DFT results

Task: estimate the r2SCAN+rVV10 result for monoclinic C12H14AgN3O3S (space group Pc, No. 7).
Answer: bulk-to-shear modulus ratio 2.27, longitudinal elastic wave velocity (v_l) 4.03 km/s, transverse speed of sound 2.12 km/s, mean sound speed 2.37 km/s, θ_D 335 K and minimum lattice thermal conductivity κ_min 1.0 W/(m K)

Q: What does r2SCAN+U give for monoclinic PuCs3Cl7 (space group Cm, No. 8)?
A: The NN Pu–Cl separation is 2.60 Å and the NN Cs–Cl separation is 3.37 Å.

Q: What does r2SCAN give for tetragonal GaAuNb2 (space group P4/mmm, No. 123)?
A: The density of states at the Fermi level with spin-orbit coupling is 0.61 per eV per atom.

Q: What does r2SCAN give for Hf4Nb2C3P3 (space group C2/c)?
A: The orbital-resolved DOS at E_F for Hf 5d (eV⁻¹ per Hf atom) is 0.34, the orbital-resolved DOS at E_F for Nb 4d (eV⁻¹ per Nb atom) is 0.52, the orbital-resolved DOS at E_F for C 2p (eV⁻¹ per C atom) is 0.078 and the orbital-resolved DOS at E_F for P 3p (eV⁻¹ per P atom) is 0.12.

Task: estimate the r2SCAN+rVV10 result for trigonal TaURbS6 (space group P312, No. 149).
Answer: hull distance 97 meV per atom, cohesion energy 5.00 eV atom⁻¹, density 4.37 g/cm^3 and spin-orbit-corrected formation energy per atom -1.282 eV atom⁻¹

Task: estimate the r2SCAN result for monoclinic GaIr2Mg3Ca2 (space group Cm, No. 8).
Answer: electric field gradient V_zz at Ga 7.57 ×10²¹ V/m², electric field gradient asymmetry η at the gallium nucleus 0.35, magnitude of e²qQ/h at the Ga site 31.3 MHz and position of the highest-frequency peak in the gallium NQR spectrum 16.0 MHz

Q: What does r2SCAN give for tetragonal Ni12NbGe3 (space group P4/mmm, No. 123)?
A: The electric field gradient V_zz at Nb is 2.84 ×10²¹ V/m², the electric field gradient asymmetry η at the niobium nucleus is 0.00, the magnitude of e²qQ/h at the Nb site is 22.0 MHz and the position of the highest-frequency peak in the niobium NQR spectrum is 3.66 MHz.

Task: estimate the r2SCAN result for monoclinic SnZr4Sb7 (space group Pm, No. 6).
Answer: orbital-resolved DOS at E_F for Zr 4d (eV⁻¹ per Zr atom) 0.39, orbital-resolved DOS at E_F for Sn 5s (eV⁻¹ per Sn atom) 0.035, orbital-resolved DOS at E_F for Sn 5p (eV⁻¹ per Sn atom) 0.099, orbital-resolved DOS at E_F for Sb 5s (eV⁻¹ per Sb atom) 0.023 and orbital-resolved DOS at E_F for Sb 5p (eV⁻¹ per Sb atom) 0.17